DFT results

Q: What does r²SCAN give for GeO14Sc4Si3 [R-3m, no. 166]?
A: The volume is 9 Å³/atom.

Q: What does DFT-LDA give for spinel MgSc2Se4 [Fd-3m, no. 227]?
A: The hole mass (harmonic mean over directions) is 0.398 m_e.

Task: estimate the HSE12s result for a (11-20)-oriented ordered Cd0.5Hg0.5S surface [P3m1, no. 156] (4.1 Å film) (remark: doubtful: it includes the strain energy of another functional's geometry).
Answer: surface energy 0.2 J/m2

Q: What does WC give for F substituting for O in NbO [Pm-3m] (1 in 12)?
A: The density of states within about 0.4 eV of the Fermi level is 0.486 states/eV per atom.

Task: estimate the GGA-PBEsol result for a (001)-oriented BiLaO4 surface [C2/c, no. 15] (10.3 Å film).
Answer: surface energy 1.0 J/m2

Task: estimate the r²SCAN result for a neutral Ni vacancy (site 3 of 3) in CoPt6Ni5 [P4/mmm] (48-atom cell, from the pure elements) (remark: doubtful).
Answer: formation energy 1.1 eV

Task: estimate the HSE result for a neutral Bi interstitial in CsMnBiCl6 [P312] (27-atom cell).
Answer: theoretical widest gap near the Fermi level 1.994 eV, theoretical gap between filled and empty levels 1.994 eV, net spin moment of the cell 14 μB and largest spin moment on one atom 4.569 μB

Q: What does TASK give for a neutral palladium antisite on the silicon site (next to 4 Ni, 4 Pd and 1 Pt) in Ni2PdPtSi2 [P4mm, no. 99] (24-atom cell)?
A: The density of states within about 0.4 eV of the Fermi level is 0.446 states/eV per atom.

Task: estimate the HSE result for Zn substituting for In in InAu2Sb [Pm] (1 in 8) (remark: doubtful: it includes the strain energy of another functional's geometry).
Answer: substitution energy 0.3 eV

Task: estimate the MACE-MPA-0 (machine-learned potential) result for Ag2BGaO4 [I-4, no. 82].
Answer: volume 12 Å³/atom

Q: What does MACE-MPA-0 (machine-learned potential) give for Ru substituting for Mo in Mo2GaC MAX phase [P63/mmc] (1 in 16)?
A: The substitution energy is 0.6 eV.

Task: estimate the vdW-DF-cx result for a (010)-oriented Ba3LaO4 surface [C2/m, no. 12] (5.7 Å film).
Answer: work function 0.6 eV

Q: What does DFT-LDA give for a neutral tellurium antisite on the sulfur site (site 1 of 3) in S3Se2TeZn6 [Cm, no. 8] (36-atom cell, from the pure elements) (remark: doubtful: it includes the strain energy of another functional's geometry)?
A: The formation energy is 1.1 eV.

Q: What does HSE12s give for a (001)-oriented scheelite-type F4LiSc surface (5.0 Å film)?
A: The theoretical band gap is 9.9 eV.

Task: estimate the HSE result for the (010) surface of MnCoB2 [Pmc21] (11.9 Å film) (remark: doubtful: the cells may be in different spin or electronic states, so their differences needn't come from the stated change).
Answer: work function 3.9 eV

Task: estimate the r²SCAN result for lithium incorporated on the nickel sublattice in Al10MoNi [R-3, no. 148] (1 in 4).
Answer: lattice constant a 4.896 Å, lattice constant c 26.15 Å, mean distance from the doped site to its 12 nearest neighbours 2.784 Å and change in volume per atom 0.859 %